Calculated properties

Q: What does r2SCAN give for the (301) surface of Fe4Co5 (space group I4/mmm)?
A: The surface formation energy is 2.60 J/m2.

Task: estimate the r2SCAN result for BiGaO6Te (space group P-31c, trigonal) (remark: without LO-TO splitting).
Answer: maximum zone-center phonon frequency (no LO-TO splitting) 721 cm⁻¹

Task: estimate the rev-vdW-DF2 result for low-temperature covellite (CuS).
Answer: magnetization M 0.00 μB per atom

Task: estimate the r2SCAN result for luzonite-type In0.25Ga0.75P.
Answer: optical dielectric constant calculated with r2SCAN 9.54

Q: What does r2SCAN give for Pt13Ag3 (space group P-6m2)?
A: The ρ is 19.05 g/cc, the decomposition energy ΔEd (compound minus competing phases) is 60 meV atom⁻¹, the cohesive energy of the solid is 5.12 eV per atom and the DOS at EF is 0.98 per eV per atom.

Q: What does r2SCAN give for half-Heusler CuMgSn(110)?
A: The surface formation energy is 1.00 J/m2.

Q: What does r2SCAN+DMFT at 600 K with no U on the anions give for GeN2Sc2Ti (space group P63/mmc, hexagonal) (double counting: following, bands: r2scan, kelvin: 600, wavelength: 5000)?
A: The paramagnetic gap from the DMFT optics calculation is 0.0 eV, the DMFT reflectance at 5000 nm is 92 %, the DMFT absorption coefficient at 5000 nm is 39.2 per μm, the DMFT optical conductivity integrated up to 0.5 eV, normalized to the band-structure value is 100 %, the DMFT solar absorptance of a flat surface is 41.5 % and the visible light transmittance of a 10 nm metal film (DMFT) is 31 %.

Task: estimate the PBEsol result for C4HfTa3 (space group Cmmm, orthorhombic) (wavelength: 633, thickness: 10).
Answer: minimum plasma frequency over polarization directions 6.45 eV, middle principal plasma frequency normalised by the highest 0.99, reflectance (633 nm) 55 %, plasmonic figure of merit −ε′/ε″ at 633 nm 0.61, L* 69 and colour coordinate a* 11

Task: estimate the HSE06 result for N3ScY2 (space group Immm, orthorhombic).
Answer: computed E_gap 1.02 eV

Q: What does r2SCAN give for BaO5Zr2(001) (space group C2/m, monoclinic)?
A: The VBM depth below vacuum is 4.21 eV.

Q: What does r2SCAN give for InO14P4Sb (space group Pna21, orthorhombic)?
A: The shear modulus is 51 GPa and the E is 120 GPa.

Q: What does an optimally tuned hybrid (PBE-based) give for AlAs3Ca3 (space group Pnma, orthorhombic)?
A: The short-range HFX fraction αSR (tuned) is 32.7 % and the spread of the Wannier function used for tuning is 3.20 Å².